| Compound | Space group | System | Theory | Remark | Electron affinity [eV] |
|---|---|---|---|---|---|
| BiSbSeTe2 | R-3m | 2D form, 1 layer | MS0 | doubtful | 4.4 |